Calculated properties

r²SCAN+rVV10 with HSE06 band edges predicts that a film of barium titanate (11$\bar{2}$0) [R3m] on barium magnesium tungstate (110) [Fm$\bar{3}$m] has a valence offset (film less substrate) of -0.212 eV and a conduction offset (film less substrate) of -0.835 eV.
r²SCAN+rVV10 with HSE06 band edges gives a film of BiCuS$_{2}$(001) [Pnma] on AlGaAs$_{2}$(001) [P$\bar{4}$m2] [zincblende (100)] a valence offset (film less substrate) of -0.971 eV and a conduction offset (film less substrate) of -1.52 eV.
r²SCAN+rVV10 with HSE06 band edges gives a film of strontium oxide (100) [Fm$\bar{3}$m] on Sr$_{3}$SiO(010) [Pnma] a valence offset (film less substrate) of -3.16 eV and a conduction offset (film less substrate) of 0.934 eV.
r²SCAN+rVV10 with HSE06 band edges predicts that P63mc GaN(11-20) on P3121 GeO2(10-10) has a valence offset (film less substrate) of 1.64 eV and a conduction offset (film less substrate) of -0.590 eV.
r²SCAN+rVV10 with HSE06 band edges predicts that a film of praseodymium oxysulfide (0001) [P$\bar{3}$m1] on copper indium oxide (01$\bar{1}$2) [R$\bar{3}$m] (remark: 4f levels left out) has a valence offset (film less substrate) of -0.702 eV and a conduction offset (film less substrate) of 1.49 eV.
r²SCAN+rVV10 with HSE06 band edges gives a film of silicon nitride (10$\bar{1}$0) [P6$_{3}$/m] on Bi$_{2}$Te$_{2}$Se(0001) [R$\bar{3}$m] a valence offset (film less substrate) of -1.24 eV and a conduction offset (film less substrate) of 4.25 eV.
r²SCAN+rVV10 with HSE06 band edges gives a film of yttrium dititanate (110) [Fd$\bar{3}$m] on barium stannate (110) [Pm$\bar{3}$m] a valence offset (film less substrate) of 0.0445 eV and a conduction offset (film less substrate) of 1.96 eV.
r²SCAN+rVV10 with HSE06 band edges predicts that P3121 B2O3(01-11) on P63/mmc WS2(0001) has a valence offset (film less substrate) of -4.31 eV and a conduction offset (film less substrate) of 2.70 eV.